Calculated properties

Si1−xGex (x = 0.90625)/silicon (substrate: Si(110)) was studied in HSE06+SOC, where its barrier height for electrons going from Si0.09375Ge0.90625 to Si equals -0.126 eV, its barrier height for holes going from Si0.09375Ge0.90625 to Si equals 0.985 eV, its calculated E_g(Si0.09375Ge0.90625) equals 0.263 eV and its calculated E_g(Si) equals 1.12 eV.
Within HSE06+SOC, Al0.875Ga0.125P0.6875Sb0.3125/aluminum arsenide (substrate: Al0.875Ga0.125P0.6875Sb0.3125(110)) is found to have a barrier height for electrons going from Al0.875Ga0.125P0.6875Sb0.3125 to AlAs of 0.102 eV, a barrier height for holes going from Al0.875Ga0.125P0.6875Sb0.3125 to AlAs of 0.402 eV, a calculated E_g(Al0.875Ga0.125P0.6875Sb0.3125) of 1.48 eV and a calculated E_g(AlAs) of 1.99 eV.
Within HSE06+SOC, Si0.59375Ge0.40625/Ge on Ge(001) is found to have a barrier height for electrons going from Si0.59375Ge0.40625 to Ge of 0.432 eV, a barrier height for holes going from Si0.59375Ge0.40625 to Ge of -0.330 eV, a calculated E_g(Si0.59375Ge0.40625) of 0.614 eV and a calculated E_g(Ge) of 0.716 eV.
Within HSE06+SOC, InxGa1−xP (x = 0.5)/InxAl1−xP (x = 0.875) (substrate: GaAs(001)) is found to have a barrier height for electrons going from In0.5Ga0.5P to In0.875Al0.125P of -0.152 eV, a barrier height for holes going from In0.5Ga0.5P to In0.875Al0.125P of -0.0722 eV, a calculated E_g(In0.5Ga0.5P) of 1.94 eV and a calculated E_g(In0.875Al0.125P) of 1.72 eV.